HgCd2Pb2Se5 [Cm] by MACE-MPA-0 (machine-learned potential) -> lowest optical phonon at the zone centre (negative if imaginary) 16.95 cm⁻¹
Ga6AuLa [P4/mmm], +3% equibiaxial strain in (001), other strain components zero by PBEsol -> density of states within about 0.2 eV of the Fermi level 0.291 states/eV per atom, energy relative to the unstrained cell 18.67 meV/atom, mean in-plane stress, positive in tension 4.773 GPa
TiMnTe8 [P422] by r2SCAN -> volume 31.1 Å³/atom
Hf5ZrMnCd5 [Imm2] by HSE06 -> density of states within about 0.4 eV of the Fermi level 0.418 states/eV per atom